Computed values

Cs3YbS3O12(0 1 0) surface (space group Cc), outermost layer CsO, subsurface Cs, from the bulk band edges | r2SCAN | ionization potential: 6.06 eV
tellurium(02-21) surface (space group R-3), outermost layer Te, subsurface Te and Te, from the bulk band edges | r2SCAN+rVV10 | ionization potential: 4.72 eV [measured: Te (P3121): ionisation energy 4.9 eV (photoemission threshold)]
Sr2Ge3O8(1 1 0) surface (space group C2/m), outermost layer O, subsurface O and SrGe, from the bulk band edges | HSE06 | ionization potential: 7.29 eV
Cd2TeSe(0 0 1) surface (space group P-4m2), outermost layer a half-occupied layer of Cd, subsurface Se, from the bulk band edges | HSE06 | ionization potential: 5.73 eV
CdMg2O3(10-11) surface (space group P-3m1), outermost layer a half-occupied layer of O, subsurface Cd, from the bulk band edges | r2SCAN | ionization potential: 5.54 eV
BeAs2(1 1 -1) surface (space group C2/c), outermost layer Be3As3, subsurface 4 As, from the bulk band edges | r2SCAN | ionization potential: 4.84 eV
cesium tetrachloroferrate(III) (space group Pnma), (1 0 0) surface plane, outermost layer Cl, subsurface Cs, from the bulk band edges | HSE06 | ionization potential: 7.65 eV
Al2BeSiN4(1 1 0) surface (space group I-42m), outermost layer Al2N2, subsurface BeSiN2, from the bulk band edges | HSE06 | ionization potential: 6.53 eV
barium indium niobate(1 1 1) surface (space group Fm-3m), outermost layer a half-occupied layer of In, subsurface BaO3, from the bulk band edges | r2SCAN | ionization potential: 4.47 eV
ferric molybdate(1 0 0) surface (space group Pbcn), outermost layer O, subsurface O and MoO, from the bulk band edges | r2SCAN+U | ionization potential: 8.61 eV
ZnLa2O4(0 0 1) surface (space group C2/m), outermost layer O, subsurface La, from the bulk band edges | r2SCAN | ionization potential: 5.74 eV
melilite-type Be2Dy2GeO7(1 0 1) surface, outermost layer Dy, subsurface O, from the bulk band edges | HSE06 (remark: 4f levels left out) | ionization potential: 7.52 eV
HgCu2SiSe4(1 1 0) surface (space group Pmn21), outermost layer HgSe, subsurface CuSe, from the bulk band edges | HSE06 | ionization potential: 5.33 eV
Mo2ZnBaO8(10-10) surface (space group P-3m1), outermost layer O (out of MoO2), subsurface MoO (out of MoO2) and 2 O, from the bulk band edges | HSE06 | ionization potential: 9.84 eV
Al2Ge2O7 (space group C2/c), (11-1) surface, ending in 2 O over AlO, from the bulk band edges | HSE06 | ionization potential: 8.99 eV
Ge7Si25(0 2 -3) surface (space group P1), outermost layer Ge2Si14, subsurface Ge5Si11, from the bulk band edges | r2SCAN | ionization potential: 5.00 eV
double perovskite MoCaBa2O6(1 0 0) surface, outermost layer CaMoO4, subsurface O, from the bulk band edges | HSE06 | ionization potential: 6.33 eV
Zr7Ba2O16(0001) surface (space group R-3), outermost layer 3 O, subsurface 3 Zr, from the bulk band edges | r2SCAN | ionization potential: 6.72 eV
HfCr3GaSe8(01-12) surface (space group R3m), outermost layer 3 Se, subsurface Cr2Se, from the bulk band edges | r2SCAN | ionization potential: 5.93 eV
K2CuCl4·2H2O (space group P42/mnm), (110) surface, ending in half a plane of K over Cl, from the bulk band edges | HSE06 | ionization potential: 6.65 eV
Sb4Se3S3(0 0 1) surface (space group P21/m), outermost layer Se, subsurface Sb and S, from the bulk band edges | r2SCAN+rVV10 | ionization potential: 5.42 eV
chalcopyrite copper indium sulfide(1 0 1) surface (space group I-42d), outermost layer S, subsurface In, from the bulk band edges | r2SCAN | ionization potential: 5.30 eV [measured: CuInS2 (I-42d): ionisation energy 5.05 eV]
Mn3Nb(PO4)4 (space group P1), (101) surface, ending in O over O and O, from the bulk band edges | HSE06 | ionization potential: 7.79 eV
Ca4GeN4 (space group P-1), (001) surface, ending in Ca over CaN, from the bulk band edges | HSE06 | ionization potential: 2.86 eV
chalcopyrite BeSiAs2 (space group I-42d), (101) surface, ending in half a plane of As over Be, from the bulk band edges | r2SCAN | ionization potential: 4.90 eV
SnGe3Te4(0 1 0) surface (space group Pmn21), outermost layer 2 Ge, subsurface SnTe4, from the bulk band edges | HSE06 | ionization potential: 4.30 eV
TaCu2AgS4(1 0 0) surface (space group P-42m), outermost layer a half-occupied layer of Cu, subsurface 2 S, from the bulk band edges | r2SCAN | ionization potential: 4.79 eV
TeSe2(01-18) surface (space group R-3m), outermost layer Se, subsurface Te, from the bulk band edges | r2SCAN+rVV10 | ionization potential: 5.16 eV
Zn2GeSiP4 (space group I-4), (001) surface, ending in half a plane of P over ZnSi, from the bulk band edges | r2SCAN | ionization potential: 5.83 eV
ZrY6O12(21-31) surface (space group R-3), outermost layer 3 O, subsurface O, from the bulk band edges | HSE06 | ionization potential: 6.35 eV
SnHf3O8(0 0 1) surface (space group P2), outermost layer 2 O, subsurface 2 Hf, from the bulk band edges | HSE06 | ionization potential: 8.29 eV
ZnPtF6 (space group R-3), (01-12) surface, ending in half a plane of F over 2 F and ZnPt, from the bulk band edges | HSE06 | ionization potential: 10.35 eV